{"compound": "Cu3Mg", "space_group": "R3m, rhombohedral", "method": "DFT (r2SCAN)", "modulus of rigidity [GPa]": 46, "elastic modulus (E) [GPa]": 121}
{"compound": "Rb4Sc14Se14S7", "space_group": "C2/m", "method": "DFT (r2SCAN)", "modulus of rigidity [GPa]": 26, "elastic modulus (E) [GPa]": 64}
{"compound": "Ba2AgO3", "space_group": "Cmcm", "method": "DFT (r2SCAN)", "modulus of rigidity [GPa]": 36, "elastic modulus (E) [GPa]": 94}
{"compound": "iridium trioxide", "space_group": "Pnna, orthorhombic", "method": "DFT (r2SCAN)", "modulus of rigidity [GPa]": 41, "elastic modulus (E) [GPa]": 107}
{"compound": "HfGe2", "space_group": "P6222", "method": "r²SCAN+rVV10", "modulus of rigidity [GPa]": 98, "elastic modulus (E) [GPa]": 234}
{"compound": "MoSn2La12SrO24", "space_group": "P-1, triclinic", "method": "DFT (r2SCAN)", "modulus of rigidity [GPa]": 39, "elastic modulus (E) [GPa]": 106}
{"compound": "TiCo6Al", "space_group": "Fm-3m", "method": "DFT (r2SCAN)", "modulus of rigidity [GPa]": 45, "elastic modulus (E) [GPa]": 125}
{"compound": "Th2NiN", "space_group": "Cmcm", "method": "DFT (LDA)", "modulus of rigidity [GPa]": 43, "elastic modulus (E) [GPa]": 116}
{"compound": "BaCa2(O2)3", "space_group": "P-1", "method": "DFT (r2SCAN)", "modulus of rigidity [GPa]": 42, "elastic modulus (E) [GPa]": 107}
{"compound": "HgCaF4", "space_group": "P4/mmm, tetragonal", "method": "r²SCAN+rVV10", "modulus of rigidity [GPa]": 31, "elastic modulus (E) [GPa]": 84}
{"compound": "Ta3Zr3Al4N12", "space_group": "R-3m, rhombohedral", "method": "DFT (r2SCAN)", "modulus of rigidity [GPa]": 103, "elastic modulus (E) [GPa]": 266}
{"compound": "SnIn4Mg2Na8GeTeSe4S11", "space_group": "P1, triclinic", "method": "DFT (r2SCAN)", "modulus of rigidity [GPa]": 30, "elastic modulus (E) [GPa]": 73}
{"compound": "TaGe", "space_group": "P213, cubic", "method": "DFT (r2SCAN)", "modulus of rigidity [GPa]": 99, "elastic modulus (E) [GPa]": 252}
{"compound": "Al5Si18C20PN4", "space_group": "Pm, monoclinic", "method": "DFT (r2SCAN)", "modulus of rigidity [GPa]": 183, "elastic modulus (E) [GPa]": 430}
{"compound": "CdNa3OF3", "space_group": "P4/mmm, tetragonal", "method": "DFT (r2SCAN)", "modulus of rigidity [GPa]": 40, "elastic modulus (E) [GPa]": 103}
{"compound": "cubic SrMoO3", "space_group": "Pm-3m", "method": "DFT (r2SCAN)", "modulus of rigidity [GPa]": 87, "elastic modulus (E) [GPa]": 227, "experiment": "shear modulus = 70 GPa (cubic perovskite)"}
{"compound": "bismuth tungstate", "space_group": "C2, monoclinic", "method": "DFT (r2SCAN)", "modulus of rigidity [GPa]": 45, "elastic modulus (E) [GPa]": 109}
{"compound": "Hf5O2", "space_group": "C2/c, monoclinic", "method": "DFT (r2SCAN)", "modulus of rigidity [GPa]": 96, "elastic modulus (E) [GPa]": 241}
{"compound": "Ni3Lu4Si3I", "space_group": "P63/mmc, hexagonal", "method": "DFT (r2SCAN)", "modulus of rigidity [GPa]": 38, "elastic modulus (E) [GPa]": 100}
{"compound": "RbZnHTe", "space_group": "P21/m", "method": "r²SCAN+rVV10", "modulus of rigidity [GPa]": 8, "elastic modulus (E) [GPa]": 21}
{"compound": "Lu7GeNb7WO32", "space_group": "P1", "method": "DFT (r2SCAN)", "modulus of rigidity [GPa]": 61, "elastic modulus (E) [GPa]": 160}
{"compound": "LiCaLaWO6", "space_group": "Pc", "method": "DFT (r2SCAN)", "modulus of rigidity [GPa]": 53, "elastic modulus (E) [GPa]": 135}
{"compound": "CuAlSe2", "space_group": "Pmc21", "method": "r²SCAN+rVV10", "modulus of rigidity [GPa]": 30, "elastic modulus (E) [GPa]": 80}
{"compound": "InAu3AgPd5", "space_group": "C2/m, monoclinic", "method": "DFT (r2SCAN)", "modulus of rigidity [GPa]": 36, "elastic modulus (E) [GPa]": 100}